First-principles data

CHGNet 0.3.0 (machine-learned potential) gives fluorite-type SiO2 (Fm-3m) an energy relative to the P3121 phase of 1162 meV atom⁻¹.
LAK predicts that selenium (Pbam, no. 55) (remark: doubtful: it includes the strain energy of another functional's geometry) has an energy relative to the P3121 phase of 314.9 meV atom⁻¹.
SevenNet-l3i5 (machine-learned potential) gives aluminum phosphate (I-4, no. 82) an energy relative to the P3121 phase of -9.39 meV atom⁻¹.
PBE+D2 gives t-tellurium an energy relative to the P3121 phase of 0.00 meV atom⁻¹.
PBE gives β-quartz-type beryllium fluoride an energy relative to the P3121 phase of 0.73 meV atom⁻¹.
LDA gives iron phosphate-II (remark: doubtful: it includes the strain energy of another functional's geometry) an energy relative to the P3121 phase of -92.60 meV atom⁻¹.
rSCAN gives titanium dioxide (P3<sub>2</sub>21, no. 154) an energy relative to the P3121 phase of 0.00 meV atom⁻¹.
PBE gives GaPO4 (I-4) an energy relative to the P3121 phase of -11.25 meV atom⁻¹.
r2SCAN+D4 predicts that mercury telluride (P6<sub>3</sub>/mmc, no. 194) (remark: doubtful: it includes the strain energy of another functional's geometry) has an energy relative to the P3121 phase of 120.9 meV atom⁻¹.
MS2 gives zinc-blende mercury selenide (remark: doubtful: it includes the strain energy of another functional's geometry) an energy relative to the P3121 phase of -109.2 meV atom⁻¹.
MACE-MPA-0 (machine-learned potential) predicts that Al1 N1 O4 (I-4, no. 82) has an energy relative to the P3121 phase of -60.76 meV atom⁻¹.